First-principles data

TaMoN2 (space group P-6m2)
functional: LDA
density of electronic states g(E) within roughly 0.2 eV on either side of the Fermi level: 0.375 states/eV per atom

A15 trivanadium silicide, ε_biax = -2% in the (111) plane
functional: PBE
density of electronic states g(E) within roughly 0.2 eV on either side of the Fermi level: 1.388 states/eV per atom
E_strained − E_unstrained: 8.427 meV/atom
mean in-plane stress (negative in compression): -6.080 GPa

LiSn3O4 (space group Cmmm), at 20 GPa
functional: LAK
density of electronic states g(E) within roughly 0.2 eV on either side of the Fermi level: 0.250 states/eV per atom

Fe2Co2Ni (space group R3m)
functional: BLYP
density of electronic states g(E) within roughly 0.2 eV on either side of the Fermi level: 1.008 states/eV per atom
near-E_F spin polarization: -57.15 %
largest local spin magnetic moment μ_spin: 2.486 Bohr magnetons

LaAgPbSb (space group P4/nmm)
functional: LDA
density of electronic states g(E) within roughly 0.2 eV on either side of the Fermi level: 0.514 states/eV per atom

ordered Sn0.5Si0.125Ge0.375 (space group P3m1)
functional: PBE+rVV10L
density of electronic states g(E) within roughly 0.2 eV on either side of the Fermi level: 0.119 states/eV per atom

TaMoSe4 (space group P-6m2), under uniaxial strain of +1% in the [11-20] direction
functional: rev-vdW-DF2
density of electronic states g(E) within roughly 0.2 eV on either side of the Fermi level: 0.443 states/eV per atom

A15 Mo3Ga (space group Pm-3n), +1.5% uniaxial strain along [001]
functional: PBEsol
density of electronic states g(E) within roughly 0.2 eV on either side of the Fermi level: 0.458 states/eV per atom

PdNiSi (space group P-62m), under uniaxial strain of +3% in the [0001] direction
functional: LDA
density of electronic states g(E) within roughly 0.2 eV on either side of the Fermi level: 0.258 states/eV per atom

SrCaZn4Bi4 (space group P2/m)
functional: PBEsol
remark: doubtful
density of electronic states g(E) within roughly 0.2 eV on either side of the Fermi level: 0.064 states/eV per atom

Na3Hg (space group Fm-3m), pressure: 3 GPa
functional: PBEsol
density of electronic states g(E) within roughly 0.2 eV on either side of the Fermi level: 0.394 states/eV per atom
mean carrier speed at the Fermi energy: 8.257 10⁵ m/s

Sr2TiRuO6 (space group I4/m)
functional: PBEsol
density of electronic states g(E) within roughly 0.2 eV on either side of the Fermi level: 0.602 states/eV per atom
largest local spin magnetic moment μ_spin: 0.001 Bohr magnetons
near-E_F spin polarization: -63.88 %